Q: What does HSE06+D3(BJ)//r²SCAN+rVV10 give for a supported Pt_2 cluster on bare MgO(100) (lowest form found, unreacted with the surface) (remark: the same calculation in r2SCAN+rVV10 missed its lab check)?
A: The binding energy per atom against isolated adatoms (positive if bound) is 0.31 eV, the energy to detach one atom as an isolated adatom is 0.62 eV and the binding energy per atom against free atoms (positive if bound) is 2.90 eV.

Q: What does RPBE//rev-vdW-DF2 give for the reaction HCl* → Cl* + H* on Al-terminated θ-CuAl2(001) precovered with 5.5 Cl per nm² (1.46 nm² cell) (remark: the clean surface's value is doubtful)?
A: The energy of the transition state less that on the clean surface, both relative to the gas is 0.45 eV.

Q: What does r²SCAN+rVV10//rev-vdW-DF2 give for the Si3H8 adsorbate on the Ni/Si-terminated NiSi(111) facet (remark: the same calculation in rev-vdW-DF2 missed its lab check on binding energies; some starts fell apart, so it may be short-lived)?
A: The harmonic free energy of adsorption at 10 Pa (200 °C) is 0.59 eV, the harmonic free energy of adsorption at 10 Pa (300 °C) is 0.84 eV and the harmonic free energy of adsorption at 10 Pa (400 °C) is 1.09 eV.

Q: What does HSE06 (partly with r²SCAN force constants) + T-matrix and Boltzmann transport give for a magnesium interstitial defect (Mg_i) in gallium nitride (GaN) (charge +2, no free-carrier scattering, averaged over directions) (remark: the same calculation in r2SCAN missed its lab check on dopants that give free carriers; the defect's scattering is probably a little low)?
A: The threshold defect concentration (lowering the lattice thermal conductivity at 300 K by 10%) is 6e+18 cm⁻³ and the threshold defect concentration (lowering the lattice thermal conductivity at 300 K by 50%) is 1.2e+20 cm⁻³.

Q: What does CCSD(T)//ωB97X-D3(BJ) give for I atom loss from gaseous CFClI2 to form CFClI (remark: not checked against measurements)?
A: The bond dissociation energy at 0 K is 1.82 eV.

Task: estimate the ωB97X-D3(BJ) result for the reactant complex of the gas-phase reaction Hf(CH3O)(MeCp)2(CH3) + SiH3NHSiH3 → Hf(N(SiH3)2)(CH3O)(MeCp)(CH3) + MeCpH (singlet; second reactant: a molecular model of an imide bridge; surface modeled: silicon nitride; MeCpH: 1-methylcyclopentadiene).
Answer: entropy at 298 K and 1 bar relative to the separated reactants -179.8 J/(mol K) and total Hirshfeld charge on the first reactant's atoms 0.10 e

Q: What does DFT (LDA) give for rutile TiO2 with 1 B for Ti and 1 F for O in 8 formula units (lowest arrangement found, stress-free, space group P1, the ideal rutile cell's axes a ≤ b) (remark: not checked against measurements; the cell is polar, so this may be a frozen ferroelectric's response; undoped rutile TiO2 comes out much too soft; includes local shifts around the defects)?
A: The ionic polarization from formal charges is 28.6 μC/cm².

Q: What does RPBE//r²SCAN+rVV10 give for the etch step (*N)3SiF + HF(g) → (*N)2SiF2 + *NH (HF breaking the Si-N back bond) on a-Si3N4 surface model with 4.3 NH2 sites and 4.3 NH sites per nm² (at the Si that starts bonded to F at 1.61, N at 1.74, N at 1.74 and N at 1.75 Å, whose 1.75 Å bond breaks, 1.16 nm² cell) (remark: not checked against measurements; one patch of a glass that a learned potential made; one site of one small amorphous model; the surface is metastable, as it has a lower form)?
A: The adsorption energy before reaction (negative if bound) is -0.28 eV and the reaction energy (from the separated reactants to the product, at the best site found) is -0.58 eV.

Q: What does harmonic transition-state theory on RPBE//rev-vdW-DF2 give for the reaction cyclo[CCHCHCH(O)CHCH]* → cyclo[CCCHCH(O)CHCH]* + H* on Mo(110)?
A: The log10 of the forward rate constant in s⁻¹ (200 °C) is 9.6, the log10 of the forward rate constant in s⁻¹ (300 °C) is 10.2, the log10 of the forward rate constant in s⁻¹ (400 °C) is 10.7 and the log10 of the backward rate constant in s⁻¹ (300 °C, per site at unit coverages) is 4.5.

Task: estimate the r²SCAN-D4/SMD//B3LYP-D4 result for the aqueous cleavage of the Si-O bond of Si(CH(CH3)2)(OH)2-OSiH3 (a cluster model of a low-k film or a silane's monolayer) by OH⁻ (3 further explicit waters, etchant at 1 mol/L, associative path) (remark: this method missed its lab check).
Answer: Gibbs energy of the reactant complex relative to the separated reactants (25 °C) -16.3 kJ/mol, Gibbs energy of the first transition state relative to the separated reactants (Si-O forms, 25 °C) 44.2 kJ/mol, Gibbs energy of the intermediate relative to the separated reactants (adduct, 25 °C) 33.1 kJ/mol, Gibbs energy of the second transition state relative to the separated reactants (Si-O breaks, 25 °C) 40.4 kJ/mol and Gibbs energy of the product complex relative to the separated reactants (25 °C) -14.9 kJ/mol

Q: What does ωB97M-V/SMD//B3LYP-D4 give for the first intermediate in the aqueous cleavage of the Ge-Si bond of Ge(SiH3)(OH)2-SiH3 (a cluster model of SiGe) by HF (3 further explicit waters, etchant at 1 mol/L, associative path; at this point: adduct)?
A: The Ge-Si Wiberg bond order (bond to the leaving group) is 0.94, the intrinsic atomic orbital charge on the central Ge is 0.89 e, the intrinsic atomic orbital charge on the leaving Si is 0.41 e and the Ge-F Wiberg bond order (new bond) is 0.33.

Task: estimate the DFT (r2SCAN) result for fluorine incorporated on the oxygen sublattice (F_O) in tetragonal SrTiO3 (space group I4/mcm, #140) (charge +1, on the O site with 2 Ti at 1.96 Å and 4 Sr at 2.67 to 2.85 Å) (remark: such values missed their lab check).
Answer: initial-state O 1s binding-energy shift from the perfect crystal (mean over 8 atoms 2.7 Å from the defect's centre) 0.04 eV, initial-state O 1s binding-energy shift from the perfect crystal (one atom 3.7 Å from the defect's centre) 0.08 eV, initial-state O 1s binding-energy shift from the perfect crystal (mean over 2 atoms 3.9 Å from the defect's centre) 0.43 eV and initial-state O 1s binding-energy shift from the perfect crystal (one atom 5.5 Å from the defect's centre) 0.15 eV

Task: estimate the r²SCAN with semicore states result for an O atom (bonded to 2 In and 1 Ga at 1.81 to 2.17 Å) in amorphous indium gallium zinc oxide with an atomic ratio of In:Ga:Zn = 2:2:1 (defect-free, quenched sample 3) (remark: such values missed their lab check; a learned potential made the glass).
Answer: quadrupole coupling C_Q of ¹⁷O 4.13 MHz

Q: What does HSE06-D3(BJ)//r²SCAN+rVV10 give for the reaction O-SiH2I* + H2O → O-SiH2(OH)* + HI (co-reactant's ligand exchange; following O-H* + SiH2I2 → O-SiH2I* + HI; the grafted Si is bonded to one O of the surface) on amorphous InGaZnO4 with 6.9 OH per nm² (1.16 nm² cell) (remark: not checked against measurements; one patch of a glass that a learned potential made)?
A: The adsorption energy before reaction (negative if bound) is -0.91 eV, the reaction energy (from the separated reactants to the separated products) is 0.16 eV, the reaction energy (from the separated reactants to the separated products, at the best site found) is -0.23 eV, the reaction energy (from the separated reactants to the adsorbed products, before desorption) is -0.43 eV and the desorption energy of the gaseous product is 0.59 eV.

Task: estimate the hybrid DFT (HSE06) result for phosphorus incorporated on the aluminum sublattice (P_Al) in alpha-Al2O3 (charge -3, spin 1/2, about C1 symmetry, nucleus: P with 2 O at 1.87 to 1.94 Å, part of the defect and with the most spin) (remark: this charge is never the stable one; the isotropic part lacks core polarization).
Answer: isotropic ³¹P hyperfine coupling a 57.0 MHz and axial ³¹P hyperfine coupling b (A∥ = a + 2b) 262 MHz

Q: What does a mean-field microkinetic model on r²SCAN+rVV10//rev-vdW-DF2 (worse than guessing on published processes) give for the thermal ALD cycle RuCl4 / purge / HCOOH / purge for Ru on Ru(0001) (doses: 10 Pa for 2 s then 100 Pa for 10 s, with 5 s purges) (remark: this model missed its lab check; the precursor may be bound too weakly, as this method favours another spin; near this end, may be a numerical spike)?
A: The lowest temperature of the ALD window (scanned from 50 to 400 °C) is 250 °C and the highest temperature of the ALD window (scanned from 50 to 400 °C) is 250 °C.